r2SCAN+U gives vacancy-ordered double perovskite PbCs2Cl6 a density of 3.86 g/cm³ and a ΔE vs. competing phases of -69 meV atom⁻¹.
r2SCAN predicts that elpasolite AlLiNa2H6 has a density of 1.47 g/cm³, a ΔE vs. competing phases of -10 meV atom⁻¹ and a cohesive energy (E_coh) of 2.44 eV per atom. When it is measured, the density is 1.405 g/cm³.
PBE predicts that AlKGeO4 (Cc) has a density of 3.05 g/cm³, a ΔE vs. competing phases of -52 meV atom⁻¹ and a cohesive energy (E_coh) of 5.18 eV per atom.
PBE predicts that KInTe2 (I4/mcm) has a density of 4.69 g/cm³, a ΔE vs. competing phases of -62 meV atom⁻¹ and a cohesive energy (E_coh) of 2.71 eV per atom.
r2SCAN gives lutetium zirconium nickel boride (LuZrNi4B) (F-43m) a density of 8.43 g/cm³, a cohesive energy (E_coh) of 5.09 eV per atom and a N(E_F) of 0.982 per eV per atom.
r2SCAN+rVV10 predicts that PaPb2O4Cl (P4/mmm) has a density of 9.15 g/cm³ and a cohesive energy (E_coh) of 5.78 eV per atom.
PBE gives ThSbAs (P4/nmm) a density of 8.89 g/cm³, a ΔE vs. competing phases of -14 meV atom⁻¹, a cohesive energy (E_coh) of 4.97 eV per atom and a N(E_F) of 0.358 per eV per atom.
r2SCAN+rVV10 gives cubic Na2S a density of 1.90 g/cm³, a ΔE vs. competing phases of -598 meV atom⁻¹ and a cohesive energy (E_coh) of 3.05 eV per atom. Experiment gives it a density of 1.86 g/cm³ (printed as specific gravity) and a cohesive energy of 2.94 eV per atom (heats of formation).
r2SCAN gives potassium sodium indium phosphide (K2NaInP2) (Ibam) a density of 2.81 g/cm³, a ΔE vs. competing phases of -51 meV atom⁻¹ and a cohesive energy (E_coh) of 2.58 eV per atom. Experiment gives K2NaInP2 (phase not stated) a density of 2.813 g/cm³ (orthorhombic, X-ray density).
r2SCAN predicts that the Lu-Co compound LuCo5 (P6/mmm) has a density of 9.72 g/cm³, a ΔE vs. competing phases of 30 meV atom⁻¹, a cohesive energy (E_coh) of 4.76 eV per atom and a N(E_F) of 1.29 per eV per atom.
PBE predicts that sodium strontium aluminum fluoride (NaSrAlF6) (F-43m) has a density of 3.25 g/cm³, a ΔE vs. competing phases of 73 meV atom⁻¹ and a cohesive energy (E_coh) of 4.91 eV per atom.
r2SCAN gives Cr2SeSBr (Pnma) a density of 4.10 g/cm³ and a cohesive energy (E_coh) of 3.67 eV per atom.
r2SCAN+rVV10 gives tetragonal Pb2CsBr5 a density of 5.88 g/cm³, a ΔE vs. competing phases of -17 meV atom⁻¹ and a cohesive energy (E_coh) of 3.14 eV per atom.
r2SCAN+U+rVV10 gives lithium silver titanium chloride (LiAg2TiCl6) (C2/m) a density of 3.65 g/cm³ and a ΔE vs. competing phases of 33 meV atom⁻¹.
PBE gives the Ba-Au-Al compound BaAuAl3 (I4mm) a density of 5.94 g/cm³, a ΔE vs. competing phases of -30 meV atom⁻¹, a cohesive energy (E_coh) of 3.51 eV per atom and a N(E_F) of 0.48 per eV per atom.
r2SCAN gives CuSiAsSe (Pmn2_1) a density of 4.94 g/cm³, a ΔE vs. competing phases of -6 meV atom⁻¹ and a cohesive energy (E_coh) of 3.74 eV per atom.